Computed values

Compound & Space group & Case & Theory & Phonon thermal conductivity in the a direction inside one 100 nm grain [W/(m K)] & b-axis κ$_{ph}$ within one 100 nm crystallite [W/(m K)] & Lattice thermal conductivity along the c axis within a single 100 nm grain [W/(m K)] \\
\hline
Ag1 Cd2 In1 S4 & I$\bar{4}$2m, no. 121 & temp. 300 K & r²SCAN+rVV10 & 1.3 & 1.3 & 1.4 \\
Mg1 N2 Zn2 & P$\bar{3}$m1, no. 164 & temp. 300 K & DFT-r2SCAN & 3.0 & 3.0 & 3.2 \\
Gd1 P1 S1 & Pnma, no. 62 & temp. 600 K & DFT-r2SCAN & 2.6 & 3.4 & 1.3 \\
Ba1 Mn2 O4 & P2$_1$/m, no. 11 & temp. 600 K & r²SCAN+U & 5.3 & 1.7 & 1.5 \\